First-principles data

MS2 gives cubic LaYInZn in F-43m a density of states within about 0.2 eV of the Fermi level of 0.830 states/eV per atom and a mean Fermi velocity of 2.820 10⁵ m/s.

optB88-vdW predicts that WRu3Al2 in P4/mmm (+2% biaxial strain in the (100) plane) has a density of states within about 0.2 eV of the Fermi level of 0.576 states/eV per atom and a mean in-plane stress, positive in tension of 6.887 GPa.

r2SCAN+rVV10 gives rhombohedral Hf2Cr3Mn in R-3m (+3.6% uniaxial strain along [11-20]) a density of states within about 0.2 eV of the Fermi level of 0.591 states/eV per atom, an energy relative to the unstrained cell of 12.05 meV/atom and a uniaxial stress, positive in tension of 7.512 GPa.

r2SCAN gives trigonal YZn2Ge2 in P-3m1 a density of states within about 0.2 eV of the Fermi level of 0.380 states/eV per atom, a Drude plasma energy (mean over directions) of 5.294 eV, a Drude plasma energy (in the basal plane) of 5.184 eV, a Drude plasma energy (along c) of 5.506 eV, a resistivity times mean free path, ρλ (mean over directions) of 14.10 10⁻¹⁶ Ω m² and a resistivity times mean free path, ρλ (in the basal plane) of 14.53 10⁻¹⁶ Ω m².

MS-B86bl predicts that TaVSn2 in I4mm has a density of states within about 0.2 eV of the Fermi level of 0.858 states/eV per atom and a mean Fermi velocity of 3.050 10⁵ m/s.

HSE06 predicts that AuCu4 in I4/m has a density of states within about 0.2 eV of the Fermi level of 0.231 states/eV per atom.

HISS predicts that tetragonal HfZr2Cu in P4/mmm (on the lattice of HfZr2Ag) has a density of states within about 0.2 eV of the Fermi level of 0.480 states/eV per atom and a mean Fermi velocity of 3.195 10⁵ m/s.

HSE06 predicts that tetragonal ZrTaSi in P4/nmm (remark: doubtful) has a density of states within about 0.2 eV of the Fermi level of 0.284 states/eV per atom.

PBEsol predicts that orthorhombic BaAlIn2Ge in Imm2 has a density of states within about 0.2 eV of the Fermi level of 0.328 states/eV per atom, a shear modulus (Hill average) of 23.56 GPa, a Young's modulus (Hill average) of 60.70 GPa, a Drude plasma energy (mean over directions) of 4.261 eV, a resistivity times mean free path, ρλ (mean over directions) of 22.35 10⁻¹⁶ Ω m² and a Poisson's ratio (Hill average) of 0.288.

vdW-DF-C09 predicts that tetragonal LaAuZn2Sn in I4mm (on the lattice of SrAuZn2Sn) has a density of states within about 0.2 eV of the Fermi level of 0.409 states/eV per atom.

HISS gives trigonal LaAl2Si2 in P-3m1 (+2% biaxial strain in the (0001) plane) a density of states within about 0.2 eV of the Fermi level of 0.306 states/eV per atom, an energy relative to the unstrained cell of 7.450 meV/atom and a mean in-plane stress, positive in tension of 2.640 GPa.

r2SCAN gives monoclinic Pt6CdAg3 in Pm (+2.25% biaxial strain in the (010) plane) a density of states within about 0.2 eV of the Fermi level of 0.566 states/eV per atom and a mean in-plane stress, positive in tension of 6.708 GPa.

WC gives NbVN2 in Imm2 (+2.4% uniaxial strain along [001]) a density of states within about 0.2 eV of the Fermi level of 0.159 states/eV per atom and a mean Fermi velocity of 2.690 10⁵ m/s.

rVV10 gives orthorhombic Sr2AgCd in Amm2 a density of states within about 0.2 eV of the Fermi level of 0.678 states/eV per atom and a mean Fermi velocity of 4.391 10⁵ m/s.

BLYP predicts that orthorhombic Ba2Al6BiSb in Amm2 has a density of states within about 0.2 eV of the Fermi level of 0.377 states/eV per atom.

PBEsol gives rhombohedral Sb3Se2 in R-3m (on the lattice of Sb3Te2) a density of states within about 0.2 eV of the Fermi level of 0.681 states/eV per atom.

BEEF-vdW predicts that Ta2ZnAl in Amm2 (+3% biaxial strain in the (001) plane) has a density of states within about 0.2 eV of the Fermi level of 0.504 states/eV per atom, a mean Fermi velocity of 3.649 10⁵ m/s, an energy relative to the unstrained cell of 28.08 meV/atom and a mean in-plane stress, positive in tension of 8.821 GPa.

r2SCAN+SOC predicts that C54 titanium digermanide (-0.5% biaxial strain in the (001) plane) has a density of states within about 0.2 eV of the Fermi level of 0.335 states/eV per atom, an energy relative to the unstrained cell of 0.577 meV/atom and a mean in-plane stress, positive in tension of -1.128 GPa.

vdW-DF3-opt2 predicts that trigonal SrLaPd2As2 in P-3m1 has a density of states within about 0.2 eV of the Fermi level of 0.286 states/eV per atom.

PBEsol gives orthorhombic Sr2CuZn in Amm2 (on the lattice of Sr2IrZn) a density of states within about 0.2 eV of the Fermi level of 0.618 states/eV per atom, a mean Fermi velocity of 4.346 10⁵ m/s, a Drude plasma energy (mean over directions) of 4.098 eV and a resistivity times mean free path, ρλ (mean over directions) of 16.30 10⁻¹⁶ Ω m².

PBEsol predicts that tetragonal LaCoNiP2 in I-4m2 (+2% biaxial strain in the (001) plane, other dimensions held) has a density of states within about 0.2 eV of the Fermi level of 0.921 states/eV per atom, a spin polarisation near the Fermi level of -25.68 %, a largest spin moment on one atom of 0.652 μB, an energy relative to the unstrained cell of 11.10 meV/atom and a mean in-plane stress, positive in tension of 5.527 GPa.

BEEF-vdW predicts that rhombohedral PtAlO2 in R-3m has a density of states within about 0.2 eV of the Fermi level of 0.152 states/eV per atom, a mean Fermi velocity of 6.945 10⁵ m/s, a shear modulus (Hill average) of 107.4 GPa, a Young's modulus (Hill average) of 274.0 GPa, an elastic constant C11 of 345.7 GPa and an elastic constant C12 of 119.4 GPa.

PBEsol predicts that hexagonal TiNiAs in P6_3/mmc (on the lattice of HfNiAs) has a density of states within about 0.2 eV of the Fermi level of 0.840 states/eV per atom and a largest spin moment on one atom of 0.000 μB.

optB88-vdW gives monoclinic VZn in P2_1/m (on the lattice of VCu) a density of states within about 0.2 eV of the Fermi level of 0.815 states/eV per atom.